DFT results

formula  symmetry  method  remark  E_f [eV per atom]
SrTaO₃  I4/mcm, no. 140  MS1  doubtful: it includes the strain energy of another functional's geometry  -2.9